Simulation summary

- t-ZrO₂, no spin: r2SCAN+rVV10 formation energy -3.78 eV per atom [measured: ZrO2 (α, monoclinic, P21/c): formation enthalpy = -263.04 kcal/mol (single crystal, 298.15 K)]
- Bi5 La1 Mn2 Sn1 in P2₁/m: r2SCAN+rVV10 formation energy -0.29 eV per atom
- Ca1 Cl2 F8 in C2/c: r2SCAN formation energy -1.62 eV per atom
- B1 La2 N3 Zn2 in Immm: r2SCAN formation energy -0.95 eV per atom
- Co1 Mo2 Ni1 Pt3 in Imm2: r2SCAN formation energy -0.17 eV per atom
- Bi1 F5 Sn1 in P2₁/c: r2SCAN+rVV10 formation energy -2.55 eV per atom
- Ag3PdGaO4 in P21/m: r2SCAN formation energy -0.79 eV per atom
- Cu2 O5 Pt1 Ru1 in P1: r2SCAN formation energy -0.70 eV per atom